Relaxed structures from a DFT study of these cases:
- the reaction Sn(HCOO)3* + F* + HCOOH(g) → Sn(HCOO)4* + HF(g) at a top Sn atom (originally bonded to 6 F) on SnF4(001)
- the reaction Sn(HCOO)4* → Sn vacancy + Sn(HCOO)4(g) at a top Sn atom (originally bonded to 6 F) on SnF4(001)
- the reaction Sn* + 4 F* → Sn vacancy + SnF4(g) at a top Sn atom (originally bonded to 6 F) on SnF4(001)
- the reaction Sn* + 4 F* + 4 HCOOH(g) → Sn vacancy + Sn(HCOO)4(g) + 4 HF(g) at a top Sn atom (originally bonded to 6 F) on SnF4(001)
- the etch reaction SnF4(s) + 4 HCOOH(g) → Sn(HCOO)4(g) + 4 HF(g) of bulk SnF4 (I4/mmm)
- a top Sn atom (originally bonded to 6 F) carrying 3 HCOO (the surface has 3 F fewer) on SnF4(001)
- a top Sn atom (originally bonded to 6 F) carrying 4 HCOO (the surface has 4 F fewer) on SnF4(001)

They can include metastable forms and reference structures, such as a clean host or a free molecule. Learned potentials proposed many of the starting structures, and made any amorphous part.

A slab (C4F116H4O8Sn30), relaxed in r2SCAN+rVV10 with the first 40 atoms held:
162
Lattice="12.8433 0 0 0.0001 12.8432 0 0 0 30" pbc="T T F"
F 6.421 -0.001 6
F 2.568 1.284 6
F 11.558 2.568 6
F 7.705 3.852 6
F 3.853 5.136 6
F 0 6.421 6
F 8.99 7.705 6
F 5.137 8.99 6
F 1.284 10.274 6
F 10.274 11.558 6
Sn 6.421 -0.001 7.871
F 4.495 0.642 7.851
F 10.916 0.641 7.852
Sn 2.568 1.284 7.872
F 0.641 1.926 7.852
F 7.064 1.926 7.851
Sn 11.558 2.568 7.872
F 3.21 3.21 7.852
F 9.632 3.211 7.852
Sn 7.705 3.852 7.872
F 5.779 4.495 7.852
F 12.201 4.494 7.852
Sn 3.852 5.137 7.872
F 1.926 5.779 7.852
F 8.348 5.779 7.852
Sn -0.001 6.421 7.871
F 4.495 7.063 7.851
F 10.916 7.063 7.852
Sn 8.99 7.705 7.872
F 0.642 8.347 7.852
F 7.063 8.348 7.852
Sn 5.137 8.989 7.872
F 3.21 9.632 7.852
F 9.633 9.632 7.852
Sn 1.284 10.274 7.872
F 5.779 10.916 7.852
F 12.201 10.916 7.852
Sn 10.274 11.558 7.872
F 1.927 12.2 7.852
F 8.348 12.2 7.852
F 12.823 0.004 9.807
F 2.568 1.275 9.762
F 5.124 2.556 9.838
F 11.554 2.565 9.762
F 7.698 3.846 9.761
F 1.286 3.851 9.81
F 3.855 5.133 9.761
F 10.258 5.131 9.822
F 0.002 6.421 9.761
F 6.426 6.412 9.805
F 2.578 7.702 9.802
F 8.989 7.715 9.762
F 5.146 8.996 9.762
F 11.576 8.997 9.805
F 1.293 10.287 9.762
F 7.699 10.284 9.783
F 3.87 11.561 9.787
F 10.266 11.561 9.761
F 6.419 12.835 9.759
F 8.989 1.272 9.879
Sn 12.831 0.008 11.695
F 4.532 0.613 11.744
F 10.897 0.628 11.748
F 0.627 1.934 11.709
F 7.038 1.88 11.733
Sn 5.124 2.569 11.729
F 3.194 3.195 11.709
F 9.598 3.22 11.739
Sn 1.278 3.857 11.7
F 5.785 4.486 11.713
F 12.192 4.493 11.685
Sn 10.274 5.137 11.713
F 1.935 5.778 11.698
F 8.346 5.767 11.722
Sn 6.423 6.409 11.696
F 4.494 7.037 11.704
F 10.923 7.066 11.683
Sn 2.577 7.701 11.692
F 7.064 8.34 11.671
F 0.659 8.359 11.683
Sn 11.575 8.985 11.696
F 3.243 9.624 11.661
F 9.663 9.669 11.67
Sn 7.728 10.249 11.669
F 12.194 10.924 11.719
Sn 3.835 11.552 11.674
F 1.932 12.237 11.685
Sn 8.979 1.286 11.771
F 5.803 10.96 11.75
F 8.291 12.199 11.765
F 0.009 0.026 13.576
F 5.17 2.538 13.606
F 1.212 3.881 13.583
F 10.297 5.169 13.599
F 6.432 6.41 13.58
F 2.588 7.721 13.576
F 9.053 7.779 13.621
F 5.156 9.015 13.645
F 11.569 9.009 13.582
F 7.759 10.211 13.56
F 1.399 10.276 13.599
F 3.839 11.568 13.568
F 8.898 1.26 13.654
F 11.402 2.602 13.717
F 3.8 5 13.728
F 0.026 6.489 13.655
F 2.66 1.412 13.788
F 7.679 3.752 13.824
H 6.085 11.56 13.935
F 10.143 11.662 13.867
C 6.06 11.745 15.001
F 12.319 10.995 15.342
O 6.189 0.074 15.385
F 8.371 5.829 15.424
F 4.562 7.004 15.424
F 0.518 1.87 15.457
Sn 0.033 6.507 15.547
Sn 9.031 7.731 15.514
Sn 1.378 10.357 15.492
F 1.999 12.291 15.473
Sn 11.518 2.658 15.605
F 5.702 4.425 15.636
F 12.276 4.553 15.556
Sn 3.803 5.135 15.619
F 1.987 6.048 15.592
F 10.936 7.07 15.559
F 7.096 8.274 15.552
F 0.608 8.466 15.59
Sn 5.169 8.928 15.551
F 3.234 9.579 15.575
F 10.888 0.719 15.746
Sn 2.478 1.43 15.676
Sn 7.676 3.931 15.709
F 9.72 9.638 15.66
Sn 10.419 11.579 15.74
F 9.631 3.355 15.763
F 2.656 3.478 15.797
O 5.932 10.776 15.813
F 4.419 1.645 15.983
F 7.208 2.083 16.228
O 8.581 12.124 16.451
O 4.182 12.213 17.26
Sn 5.841 0.771 17.385
F 12.841 6.49 17.421
F 9.002 7.712 17.396
F 5.088 8.728 17.426
F 1.356 10.45 17.371
F 2.145 1.305 17.531
F 11.655 2.703 17.476
F 7.723 4.414 17.539
F 3.867 5.313 17.484
F 10.969 11.331 17.539
C 8.117 11.604 17.522
H 8.642 10.771 18.003
O 7.067 12.004 18.053
O 5.312 2.708 18.154
C 3.962 12.282 18.515
O 7.104 1.729 18.906
C 6.308 2.702 18.94
H 3.138 11.706 18.943
O 4.702 0.163 19.212
H 6.455 3.528 19.636

A slab (C4F116H4O8Sn30), relaxed in r2SCAN+rVV10 with the first 40 atoms held:
162
Lattice="12.8433 0 0 0.0001 12.8432 0 0 0 30" pbc="T T F"
F 6.421 -0.001 6
F 2.568 1.284 6
F 11.558 2.568 6
F 7.705 3.852 6
F 3.853 5.136 6
F 0 6.421 6
F 8.99 7.705 6
F 5.137 8.99 6
F 1.284 10.274 6
F 10.274 11.558 6
Sn 6.421 -0.001 7.871
F 4.495 0.642 7.851
F 10.916 0.641 7.852
Sn 2.568 1.284 7.872
F 0.641 1.926 7.852
F 7.064 1.926 7.851
Sn 11.558 2.568 7.872
F 3.21 3.21 7.852
F 9.632 3.211 7.852
Sn 7.705 3.852 7.872
F 5.779 4.495 7.852
F 12.201 4.494 7.852
Sn 3.852 5.137 7.872
F 1.926 5.779 7.852
F 8.348 5.779 7.852
Sn -0.001 6.421 7.871
F 4.495 7.063 7.851
F 10.916 7.063 7.852
Sn 8.99 7.705 7.872
F 0.642 8.347 7.852
F 7.063 8.348 7.852
Sn 5.137 8.989 7.872
F 3.21 9.632 7.852
F 9.633 9.632 7.852
Sn 1.284 10.274 7.872
F 5.779 10.916 7.852
F 12.201 10.916 7.852
Sn 10.274 11.558 7.872
F 1.927 12.2 7.852
F 8.348 12.2 7.852
F 3.86 11.563 9.733
F 6.414 -0.001 9.759
F 2.577 1.275 9.763
F 5.131 2.547 9.775
F 11.555 2.569 9.762
F 1.286 3.85 9.799
F 7.689 3.855 9.762
F 3.865 5.13 9.762
F 10.254 5.136 9.828
F 12.832 6.42 9.761
F 6.433 6.452 9.846
F 2.574 7.676 9.807
F 8.987 7.707 9.761
F 5.142 8.999 9.76
F 11.547 9.009 9.835
F 1.299 10.275 9.763
F 10.275 11.562 9.761
F 12.826 12.834 9.8
F 8.998 1.321 9.853
F 7.707 10.246 9.879
F 3.289 9.582 11.642
Sn 3.831 11.52 11.618
F 1.931 12.196 11.649
Sn 12.838 0 11.69
F 4.543 0.606 11.725
F 10.916 0.639 11.744
Sn 8.993 1.297 11.745
F 0.621 1.928 11.671
F 7.031 1.886 11.743
Sn 5.126 2.586 11.661
F 3.206 3.207 11.674
F 9.579 3.235 11.741
Sn 1.271 3.847 11.69
F 5.8 4.484 11.684
F 12.194 4.493 11.684
Sn 10.273 5.145 11.718
F 1.919 5.762 11.693
Sn 6.422 6.433 11.736
F 4.499 7.077 11.735
F 10.874 7.084 11.721
Sn 2.558 7.683 11.699
F 0.642 8.337 11.667
Sn 11.562 8.991 11.725
F 12.206 10.923 11.735
F 5.779 10.959 11.73
F 8.332 12.232 11.67
F 8.352 5.808 11.756
F 7.033 8.375 11.803
F 9.636 9.632 11.769
Sn 7.717 10.287 11.77
F 3.855 11.489 13.513
F 0.075 0.037 13.573
F 8.913 1.245 13.627
F 2.614 1.3 13.569
F 5.144 2.542 13.556
F 1.25 3.823 13.574
F 10.293 5.153 13.598
F 6.395 6.33 13.612
F 2.566 7.68 13.58
F 11.606 8.987 13.606
F 1.506 10.169 13.563
F 7.72 10.547 13.628
F 11.429 2.606 13.705
F 3.814 5.085 13.68
F 12.803 6.452 13.675
H 5.248 0.171 13.776
F 10.297 11.562 13.84
F 7.693 3.785 13.913
F 8.745 7.966 13.949
F 5.551 9.108 14.151
C 5.447 0.296 14.828
F 12.528 10.908 15.31
O 6.526 12.822 15.342
F 2.126 12.162 15.429
Sn 2.514 1.317 15.463
F 0.613 1.968 15.466
F 4.317 7.094 15.54
Sn 1.568 10.185 15.461
F 11.049 0.653 15.613
O 4.553 0.788 15.623
Sn 11.516 2.617 15.596
F 3.121 3.242 15.575
F 5.722 4.505 15.631
F 12.128 4.542 15.59
Sn 3.778 5.182 15.574
F 1.819 5.751 15.575
F 8.778 5.77 15.626
Sn 12.731 6.492 15.569
F 10.855 7.192 15.613
F 0.711 8.355 15.603
F 3.401 9.454 15.639
Sn 10.642 11.491 15.703
F 9.595 3.217 15.832
Sn 7.722 4.088 15.78
Sn 8.809 7.863 15.841
F 10.004 9.589 15.863
F 6.818 7.206 16.016
Sn 5.46 8.791 16.018
F 7.451 9.47 16.172
F 7.246 2.162 16.292
O 8.834 12.158 16.44
O 5.304 10.821 16.751
Sn 6.111 0.748 17.332
F 2.444 1.202 17.34
F 1.539 10.358 17.342
F 12.79 6.462 17.445
F 11.675 2.576 17.467
F 3.772 5.164 17.456
F 11.235 11.468 17.511
F 7.58 4.415 17.638
C 8.45 11.75 17.565
F 9.066 7.737 17.699
O 4.974 2.51 17.756
F 5.069 8.367 17.825
C 4.627 11.171 17.75
H 8.972 10.948 18.095
H 3.937 10.487 18.249
O 4.71 12.349 18.221
O 7.456 12.254 18.154
C 5.658 2.714 18.802
O 6.553 1.871 19.105
H 5.475 3.594 19.418

A slab (C4F116H4O8Sn30), relaxed in r2SCAN+rVV10 with the first 40 atoms held:
162
Lattice="12.8433 0 0 0.0001 12.8432 0 0 0 30" pbc="T T F"
F 6.421 -0.001 6
F 2.568 1.284 6
F 11.558 2.568 6
F 7.705 3.852 6
F 3.853 5.136 6
F 0 6.421 6
F 8.99 7.705 6
F 5.137 8.99 6
F 1.284 10.274 6
F 10.274 11.558 6
Sn 6.421 -0.001 7.871
F 4.495 0.642 7.851
F 10.916 0.641 7.852
Sn 2.568 1.284 7.872
F 0.641 1.926 7.852
F 7.064 1.926 7.851
Sn 11.558 2.568 7.872
F 3.21 3.21 7.852
F 9.632 3.211 7.852
Sn 7.705 3.852 7.872
F 5.779 4.495 7.852
F 12.201 4.494 7.852
Sn 3.852 5.137 7.872
F 1.926 5.779 7.852
F 8.348 5.779 7.852
Sn -0.001 6.421 7.871
F 4.495 7.063 7.851
F 10.916 7.063 7.852
Sn 8.99 7.705 7.872
F 0.642 8.347 7.852
F 7.063 8.348 7.852
Sn 5.137 8.989 7.872
F 3.21 9.632 7.852
F 9.633 9.632 7.852
Sn 1.284 10.274 7.872
F 5.779 10.916 7.852
F 12.201 10.916 7.852
Sn 10.274 11.558 7.872
F 1.927 12.2 7.852
F 8.348 12.2 7.852
F 6.423 -0.001 9.759
F 2.573 1.28 9.762
F 8.972 1.274 9.835
F 5.148 2.552 9.827
F 11.559 2.56 9.762
F 1.276 3.844 9.78
F 7.701 3.848 9.762
F 3.848 5.131 9.761
F 10.275 5.139 9.807
F 0.002 6.422 9.761
F 6.418 6.428 9.812
F 2.571 7.713 9.81
F 8.99 7.714 9.761
F 5.138 8.997 9.762
F 11.558 8.994 9.809
F 1.284 10.28 9.761
F 7.702 10.289 9.841
F 3.868 11.561 9.848
F 10.271 11.559 9.762
F 0.004 12.841 9.792
F 10.913 0.617 11.69
Sn 8.992 1.289 11.724
F 0.65 1.92 11.705
Sn 5.134 2.576 11.717
F 3.197 3.194 11.676
F 9.622 3.217 11.676
Sn 1.28 3.855 11.669
F 5.776 4.499 11.689
F 12.199 4.493 11.682
Sn 10.268 5.138 11.698
F 1.922 5.778 11.678
F 8.355 5.805 11.682
Sn 6.422 6.423 11.702
F 4.486 7.049 11.696
F 10.923 7.061 11.69
Sn 2.57 7.705 11.7
F 0.646 8.358 11.695
F 7.056 8.353 11.706
Sn 11.56 8.985 11.699
F 3.206 9.633 11.71
F 9.638 9.637 11.709
Sn 7.71 10.271 11.731
F 12.207 10.911 11.704
Sn 3.853 11.555 11.739
F 1.931 12.21 11.701
Sn 12.842 12.838 11.68
F 4.556 0.623 11.753
F 7.047 1.887 11.771
F 5.794 10.956 11.77
F 8.301 12.218 11.764
F 2.702 1.226 13.64
F 9.018 1.289 13.609
F 5.094 2.608 13.602
F 11.486 2.564 13.573
F 1.292 3.854 13.559
F 7.752 3.941 13.599
F 3.826 5.113 13.642
F 10.31 5.142 13.586
F 6.408 6.429 13.588
F 12.839 6.427 13.63
F 2.53 7.688 13.589
F 9.008 7.682 13.63
F 5.08 8.958 13.631
F 11.573 8.979 13.589
F 7.707 10.267 13.618
F 3.849 11.564 13.629
F 0.014 12.83 13.57
F 1.33 10.298 13.67
F 10.238 11.543 13.67
F 0.623 1.943 15.273
Sn 2.507 1.318 15.51
F 6.953 1.986 15.476
Sn 11.519 2.54 15.461
Sn 7.648 3.747 15.494
F 12.196 4.465 15.524
Sn 3.863 5.174 15.529
F 8.372 5.705 15.548
Sn 12.83 6.4 15.516
F 4.434 7.105 15.544
Sn 8.957 7.626 15.519
F 7.045 8.268 15.539
Sn 5.152 9.053 15.528
F 12.198 10.88 15.5
F 10.977 0.587 15.574
F 3.168 3.215 15.616
F 9.64 3.19 15.615
F 5.787 4.628 15.584
F 1.912 5.756 15.552
F 10.912 7.044 15.583
F 0.627 8.338 15.597
F 3.166 9.577 15.635
F 9.605 9.571 15.588
Sn 1.278 10.267 15.556
Sn 10.252 11.508 15.561
F 5.785 10.859 15.668
F 1.845 12.255 15.663
O 8.391 12.291 15.859
F 4.263 0.649 16.147
C 7.626 12.007 16.817
O 6.844 0.047 17.255
F 11.728 2.497 17.335
H 7.677 11.028 17.305
O 1.877 1.575 17.436
F 7.74 3.906 17.395
F 3.795 5.147 17.414
F 0.006 6.363 17.395
F 8.953 7.678 17.401
F 5.17 8.818 17.424
F 1.211 10.302 17.438
F 10.456 11.422 17.446
O 5.199 2.494 17.781
O 3.958 11.43 17.787
Sn 5.062 0.387 18.123
C 2.187 1.384 18.644
C 5.829 2.648 18.87
C 4.389 10.936 18.873
O 3.258 0.939 19.106
H 6.148 3.64 19.185
H 4.046 9.959 19.206
H 1.405 1.65 19.364
O 6.063 1.625 19.576
O 5.211 11.614 19.554

A slab (C4F116H4O8Sn30), relaxed in r2SCAN+rVV10 with the first 40 atoms held:
162
Lattice="12.8433 0 0 0.0001 12.8432 0 0 0 30" pbc="T T F"
F 6.421 -0.001 6
F 2.568 1.284 6
F 11.558 2.568 6
F 7.705 3.852 6
F 3.853 5.136 6
F 0 6.421 6
F 8.99 7.705 6
F 5.137 8.99 6
F 1.284 10.274 6
F 10.274 11.558 6
Sn 6.421 -0.001 7.871
F 4.495 0.642 7.851
F 10.916 0.641 7.852
Sn 2.568 1.284 7.872
F 0.641 1.926 7.852
F 7.064 1.926 7.851
Sn 11.558 2.568 7.872
F 3.21 3.21 7.852
F 9.632 3.211 7.852
Sn 7.705 3.852 7.872
F 5.779 4.495 7.852
F 12.201 4.494 7.852
Sn 3.852 5.137 7.872
F 1.926 5.779 7.852
F 8.348 5.779 7.852
Sn -0.001 6.421 7.871
F 4.495 7.063 7.851
F 10.916 7.063 7.852
Sn 8.99 7.705 7.872
F 0.642 8.347 7.852
F 7.063 8.348 7.852
Sn 5.137 8.989 7.872
F 3.21 9.632 7.852
F 9.633 9.632 7.852
Sn 1.284 10.274 7.872
F 5.779 10.916 7.852
F 12.201 10.916 7.852
Sn 10.274 11.558 7.872
F 1.927 12.2 7.852
F 8.348 12.2 7.852
F 6.422 0.001 9.759
F 2.574 1.276 9.761
F 8.97 1.281 9.826
F 5.151 2.549 9.832
F 11.555 2.56 9.761
F 1.278 3.847 9.804
F 7.706 3.851 9.762
F 3.855 5.137 9.761
F 10.278 5.136 9.804
F 0.001 6.426 9.761
F 6.419 6.434 9.787
F 2.578 7.706 9.781
F 8.987 7.712 9.761
F 5.139 8.996 9.762
F 11.548 8.996 9.808
F 1.287 10.27 9.761
F 7.705 10.286 9.85
F 3.859 11.57 9.85
F 10.267 11.558 9.762
F 0.007 12.832 9.82
F 10.908 0.612 11.688
Sn 8.994 1.289 11.715
F 0.64 1.919 11.701
Sn 5.133 2.575 11.721
F 3.195 3.177 11.67
F 9.646 3.209 11.69
Sn 1.284 3.846 11.695
F 5.787 4.501 11.672
F 12.202 4.49 11.685
Sn 10.277 5.135 11.694
F 1.925 5.779 11.675
F 8.364 5.813 11.672
Sn 6.43 6.42 11.676
F 4.501 7.076 11.707
F 10.911 7.066 11.693
Sn 2.566 7.703 11.669
F 0.643 8.35 11.679
F 7.051 8.358 11.705
Sn 11.557 8.988 11.698
F 3.225 9.625 11.698
F 9.629 9.631 11.725
Sn 7.706 10.276 11.74
F 12.197 10.909 11.711
Sn 3.847 11.561 11.74
F 1.921 12.194 11.721
Sn 12.841 12.841 11.711
F 4.54 0.628 11.772
F 7.05 1.881 11.769
F 5.797 10.977 11.752
F 8.308 12.216 11.759
F 9.036 1.264 13.6
F 11.589 2.524 13.612
F 5.115 2.613 13.603
F 1.275 3.868 13.583
F 7.765 3.933 13.556
F 3.818 5.043 13.553
F 10.308 5.154 13.583
F 0.001 6.408 13.615
F 6.431 6.447 13.563
F 2.555 7.719 13.559
F 11.567 8.967 13.589
F 5.196 9.131 13.646
F 7.688 10.293 13.634
F 3.847 11.538 13.629
F 12.806 12.802 13.599
F 2.545 1.264 13.673
F 8.956 7.725 13.673
F 1.312 10.25 13.657
F 10.206 11.504 13.695
F 4.467 7.013 15.22
F 7.103 1.908 15.421
Sn 7.711 3.72 15.448
Sn 3.873 5.067 15.443
F 0.69 1.874 15.52
Sn 11.627 2.503 15.502
F 9.707 3.176 15.522
F 5.809 4.527 15.514
F 8.36 5.708 15.531
F 1.956 5.776 15.516
Sn 0.018 6.377 15.502
F 0.642 8.316 15.545
Sn 5.104 8.876 15.508
Sn 1.262 10.251 15.543
F 10.928 0.579 15.605
Sn 2.686 1.205 15.573
F 3.167 3.214 15.633
F 12.242 4.451 15.56
F 10.929 7.024 15.566
Sn 8.982 7.614 15.557
F 3.205 9.547 15.636
F 9.632 9.55 15.629
F 12.167 10.849 15.561
Sn 10.225 11.505 15.584
F 1.854 12.162 15.623
F 4.493 0.628 15.709
F 7.007 8.221 15.659
O 8.298 12.145 15.945
F 5.688 10.645 16.192
C 8.042 0.204 16.792
H 8.727 1.04 16.953
F 7.772 3.826 17.339
F 3.922 5.303 17.314
F 11.571 2.503 17.384
F 0.044 6.4 17.381
F 9.018 7.569 17.441
O 4.831 8.199 17.414
F 1.273 10.173 17.427
O 7.03 0.172 17.549
F 2.393 1.342 17.451
F 10.41 11.445 17.482
O 7.7 10.03 17.806
O 3.992 11.817 17.884
Sn 6.055 11.343 18.196
C 4.835 8.542 18.628
C 8.219 10.287 18.938
C 3.964 12.461 18.975
O 5.21 9.627 19.119
H 9.154 9.803 19.225
H 3.042 0.089 19.311
H 4.468 7.777 19.321
O 7.627 11.097 19.699
O 5.031 12.538 19.653

A slab (C4F116H4O8Sn30), relaxed in r2SCAN+rVV10 with the first 40 atoms held:
162
Lattice="12.8433 0 0 0.0001 12.8432 0 0 0 30" pbc="T T F"
F 6.421 -0.001 6
F 2.568 1.284 6
F 11.558 2.568 6
F 7.705 3.852 6
F 3.853 5.136 6
F 0 6.421 6
F 8.99 7.705 6
F 5.137 8.99 6
F 1.284 10.274 6
F 10.274 11.558 6
Sn 6.421 -0.001 7.871
F 4.495 0.642 7.851
F 10.916 0.641 7.852
Sn 2.568 1.284 7.872
F 0.641 1.926 7.852
F 7.064 1.926 7.851
Sn 11.558 2.568 7.872
F 3.21 3.21 7.852
F 9.632 3.211 7.852
Sn 7.705 3.852 7.872
F 5.779 4.495 7.852
F 12.201 4.494 7.852
Sn 3.852 5.137 7.872
F 1.926 5.779 7.852
F 8.348 5.779 7.852
Sn -0.001 6.421 7.871
F 4.495 7.063 7.851
F 10.916 7.063 7.852
Sn 8.99 7.705 7.872
F 0.642 8.347 7.852
F 7.063 8.348 7.852
Sn 5.137 8.989 7.872
F 3.21 9.632 7.852
F 9.633 9.632 7.852
Sn 1.284 10.274 7.872
F 5.779 10.916 7.852
F 12.201 10.916 7.852
Sn 10.274 11.558 7.872
F 1.927 12.2 7.852
F 8.348 12.2 7.852
F 0.016 0.016 9.829
F 6.407 0.005 9.76
F 2.579 1.276 9.762
F 8.99 1.302 9.805
F 5.119 2.546 9.764
F 11.556 2.569 9.761
F 1.282 3.826 9.834
F 7.7 3.849 9.762
F 3.86 5.124 9.762
F 10.261 5.13 9.824
F -0.001 6.41 9.761
F 6.436 6.444 9.805
F 2.569 7.71 9.821
F 8.989 7.703 9.762
F 5.13 9.001 9.762
F 11.568 8.97 9.805
F 1.298 10.281 9.761
F 7.684 10.268 9.809
F 3.85 11.586 9.835
F 10.273 11.569 9.761
Sn 5.138 2.598 11.649
F 5.8 4.507 11.647
F 12.232 10.9 11.648
F 10.916 0.683 11.706
Sn 8.981 1.289 11.695
F 7.038 1.9 11.68
F 3.198 3.152 11.705
F 9.629 3.209 11.749
Sn 1.279 3.845 11.724
F 12.19 4.457 11.706
Sn 10.279 5.137 11.713
F 1.94 5.767 11.681
F 8.349 5.783 11.736
Sn 6.425 6.434 11.696
F 4.494 7.056 11.701
F 10.93 7.062 11.709
Sn 2.565 7.693 11.713
F 0.641 8.334 11.721
F 7.05 8.361 11.716
Sn 11.56 8.99 11.697
F 3.203 9.628 11.712
F 9.638 9.651 11.655
Sn 7.71 10.276 11.7
F 5.785 10.961 11.735
Sn 3.84 11.547 11.722
F 8.301 12.213 11.674
Sn 12.832 12.839 11.719
F 4.509 0.649 11.821
F 0.653 1.91 11.759
F 1.937 12.241 11.764
F 5.198 2.662 13.534
F 8.887 1.21 13.57
F 1.335 3.897 13.601
F 10.293 5.145 13.594
F 6.412 6.414 13.58
F 2.579 7.67 13.597
F 9.072 7.912 13.636
F 11.585 9.034 13.584
F 7.681 10.32 13.585
F 3.877 11.533 13.613
F 10.264 11.529 13.551
F 12.733 12.732 13.595
F 3.869 5.012 13.711
F 0.005 6.312 13.706
F 5.101 8.994 13.727
F 1.337 10.284 13.748
F 7.733 3.712 13.845
F 11.781 2.547 13.895
F 2.252 1.28 14.09
H 4.497 0.891 14.212
O 6.083 0.21 15.215
C 4.862 0.54 15.167
F 8.451 5.911 15.289
Sn 10.314 11.656 15.435
F 10.523 0.781 15.525
F 4.471 6.932 15.516
Sn 9.061 7.809 15.527
F 0.663 8.271 15.48
F 7.092 8.332 15.535
F 8.334 12.003 15.546
Sn 3.879 4.973 15.604
F 1.948 5.665 15.629
Sn 0.019 6.344 15.599
F 10.986 7.187 15.59
Sn 5.114 8.835 15.613
Sn 1.271 10.195 15.638
F 12.172 10.925 15.594
F 9.749 3.236 15.687
Sn 7.901 4.012 15.708
F 5.883 4.525 15.69
F 3.187 9.477 15.749
F 9.748 9.72 15.686
Sn 11.754 2.518 15.791
F 3.459 3.025 15.779
F 11.874 4.608 15.788
F 5.682 10.728 15.918
F 1.991 12.024 15.87
F 0.104 0.81 16.002
Sn 2.131 1.307 15.998
F 0.921 3.02 16.029
O 4.108 0.505 16.167
O 7.264 2.211 16.503
Sn 6.84 12.228 16.954
F 8.996 7.686 17.401
C 6.501 2.177 17.519
F 8.005 4.614 17.509
F 3.923 5.095 17.484
F 0.093 6.488 17.47
F 5.182 8.592 17.493
F 1.066 10.022 17.499
O 10.434 11.801 17.464
F 11.389 2.397 17.64
O 7.665 10.339 17.677
F 2.166 1.356 17.88
O 6.125 1.083 17.995
H 6.153 3.099 17.996
O 8.556 0.07 18.085
C 9.727 12.507 18.247
C 6.782 10.318 18.579
O 5.956 11.279 18.641
H 10.222 12.778 19.186
H 6.738 9.504 19.301
